Computed values

We ran GGA-PBEsol on sodium niobate (NaNbO3) (R3m) and found that its formation energy from the elements is -2.6 eV/atom. Measurements on NaNbO3 (Pbcm) find a formation enthalpy of -1315.9 kJ/mol (298 K).
When Si5C4Ge (Imm2) is calculated with SCAN (remark: doubtful: it includes the strain energy of another functional's geometry), the formation energy from the elements is 0.0 eV/atom.